Computed values

* 5-atom molybdenum nucleus on clean WC(0001) (W-terminated), unreacted with the surface: DFT (PBEsol) (remark: the same calculation in r2SCAN+rVV10 missed its lab check) energy of the heaped or upright form less the flat-lying form 1.23 eV
* Al_3/hydroxylated α-Al₂O₃(0001) with 15.3 μ-OH per nm², unreacted with the surface: rev-vdW-DF2 (remark: the same calculation in r2SCAN+rVV10 missed its lab check; may include a change of the surface itself; rests on an intact structure that is metastable against reacting with the surface) energy of the heaped or upright form less the flat-lying form -0.83 eV